First-principles data

[r2SCAN+rVV10] unsupported (-111) nanosheet comprising 6 cationic layers of m-HfO2 (P21/c), bare, doped with 2 Sm for Hf and 1 O vacancy per 44 Å² cell, dopants in the second cation layer (remark: this method missed its lab check; includes a move of the O vacancy to the surface): segregation energy relative to the film centre, negative if favourable = -0.522 eV per Sm
[r2SCAN on r2SCAN+rVV10 geometries] isolated slab of 6 cation layers cleaved from bulk rutile TiO2 (P42/mnm) along the (110) plane, 2×1 cell, bare, doped with 2 Sm for Ti and 1 O vacancy per 38 Å² cell, dopants in the outermost cation layer (remark: the same calculation in r2SCAN+rVV10 missed its lab check; includes a lasting rearrangement of the host): segregation energy relative to the film centre, negative if favourable = -0.312 eV per Sm
[r2SCAN on r2SCAN+rVV10 geometries] polar o-phase (Pca21) ZrO2 (100) film with 6 layers of metal ions and vacuum on both sides, polar axis c, 1×2 cell, bare, doped with 2 Sm for Zr and 1 O vacancy per 51 Å² cell, dopants in the outermost cation layer (remark: the same calculation in r2SCAN+rVV10 missed its lab check; the doped film is only metastable; the doped film is only metastable with the dopants in the middle; includes a rearrangement of a face with the dopants in the middle): segregation energy relative to the film centre, negative if favourable = -0.657 eV per Sm